DFT results

MoCrW4N6 in P1, No. 1; PET-OMat-S (machine-learned potential); formation energy from the elements -0.33 eV/atom
Zr2HfCN2 in Imm2, No. 44; PBE; formation energy from the elements -1.53 eV/atom
SnPbSi4C2Ge4 in Cm; PET-OMat-S (machine-learned potential); formation energy from the elements 0.42 eV/atom
Ni3FeB4 in Amm2, No. 38; PBE (remark: doubtful: it includes the strain energy of another functional's geometry); formation energy from the elements -0.30 eV/atom
galena (PbS) in Fm-3m; RPBE (remark: doubtful: it includes the strain energy of another functional's geometry); formation energy from the elements -0.47 eV/atom [measured: formation enthalpy = -100.4 kJ/mol (298 K)]
Hf2ZrS2Se2Te2 in C2; r2SCAN+rVV10 (remark: doubtful: it includes the strain energy of another functional's geometry); formation energy from the elements -1.47 eV/atom
Al3Ni2Co in P-3m1, No. 164; r2SCAN+rVV10 (remark: doubtful: it includes the strain energy of another functional's geometry); formation energy from the elements -0.59 eV/atom
ZnMg3Cd4Te8 in I-4m2, No. 119; PBE+rVV10L (remark: doubtful: it includes the strain energy of another functional's geometry); formation energy from the elements -0.54 eV/atom
alpha-tin monoxide; PBE+D3(BJ); formation energy from the elements -1.35 eV/atom [measured: formation enthalpy = -286 kJ/mol (tetragonal)]
AlIn2PAs2 in Pm, No. 6; PBEsol; formation energy from the elements -0.27 eV/atom
PdNb2S6, sheet; PBEsol; formation energy from the elements -0.88 eV/atom
Au3Ag2Pt in P4mm, No. 99; LDA; formation energy from the elements 0.00 eV/atom
3R-tantalum disulfide, sheet, 1 layer; r2SCAN (remark: doubtful: it includes the strain energy of another functional's geometry); formation energy from the elements -1.21 eV/atom
titanium disulfide in P-3m1, No. 164; r2SCAN (remark: doubtful: it includes the strain energy of another functional's geometry); formation energy from the elements -1.48 eV/atom [measured: formation enthalpy = -407.1 kJ/mol (hexagonal, 298 K)]
Zr2GeSiO8 in I-4, No. 82; PBE (remark: doubtful: it includes the strain energy of another functional's geometry); formation energy from the elements -2.76 eV/atom
CoNiSi2 in P21; vdW-DF2 (remark: doubtful: it includes the strain energy of another functional's geometry); formation energy from the elements -0.08 eV/atom
ZrHfSeS5, sheet; SevenNet-0 (machine-learned potential); formation energy from the elements -1.17 eV/atom
Ni5MnCo6Fe4 in Fmmm, No. 69; PBE; formation energy from the elements -0.01 eV/atom
Mo2W2ScHf in Imm2, No. 44; AM05 (remark: doubtful: it includes the strain energy of another functional's geometry); formation energy from the elements -0.04 eV/atom
chalcopyrite silver thiogallate; PET-MAD-S 1.6+D3(BJ) (machine-learned potential); formation energy from the elements -0.69 eV/atom [measured: formation enthalpy = -302.8 kJ/mol (298 K, EMF)]
Ti2WNbO8 in Pm, No. 6; LDA (remark: doubtful: it includes the strain energy of another functional's geometry); formation energy from the elements -3.00 eV/atom
Rh6LuLaB4 in P6/mmm, No. 191; PBE; formation energy from the elements -0.68 eV/atom
Bi2Sb2STe5 in Pm; r2SCAN+D4 (remark: doubtful: it includes the strain energy of another functional's geometry); formation energy from the elements -0.20 eV/atom
MnTiSr2O6 in P4/mmm, No. 123; WC (remark: not the ground state; doubtful: it includes the strain energy of another functional's geometry); formation energy from the elements -2.79 eV/atom
La4TeS3O4 in Cm; PBE; formation energy from the elements -2.59 eV/atom
NbTaLi2S6 in R3, No. 146; PBE; formation energy from the elements -0.96 eV/atom
ε-Ag3Sn in Pmmn; PBE (remark: doubtful: it includes the strain energy of another functional's geometry); formation energy from the elements 0.02 eV/atom [measured: formation enthalpy = -16.7 kJ/mol (ε, 298 K, nominal composition Ag0.744Sn0.256, tin solution calorimetry)]
tetragonal sodium niobate in P4/mbm, No. 127; r2SCAN (remark: doubtful: it includes the strain energy of another functional's geometry); formation energy from the elements -2.75 eV/atom [measured: NaNbO3 (Pbcm): formation enthalpy = -1315.9 kJ/mol (298 K)]
dinickel germanide in P63/mmc, No. 194; MACE-MPA-0 (machine-learned potential); formation energy from the elements -0.28 eV/atom [measured: Ni2Ge (Pnma): formation enthalpy = -26.3 kcal/mol (298 K)]
PtSc2Li in Fm-3m, No. 225; PET-OMAD-S (machine-learned potential); formation energy from the elements -0.77 eV/atom
ZrHf2CaBa2O9 in Amm2, No. 38; r2SCAN (remark: doubtful: it includes the strain energy of another functional's geometry); formation energy from the elements -3.64 eV/atom
Bi3SbSe3Te3 in Pm; PBE+D3(BJ); formation energy from the elements -0.27 eV/atom